Computed values

* Au1 Ni1 Pd1 Ta1 (F222): DFT-r2SCAN compression modulus 224 GPa
* Co1 Hf3 Sb2 Zr3 (P-62m): MACE-MPA-0 (machine-learned potential) compression modulus 122 GPa
* C1 Ga2 N1 V6 (C2/m): SevenNet-l3i5 (machine-learned potential) compression modulus 181 GPa
* Ag3 Al2 Sr1 (P6/mmm): DFT-PBEsol compression modulus 77 GPa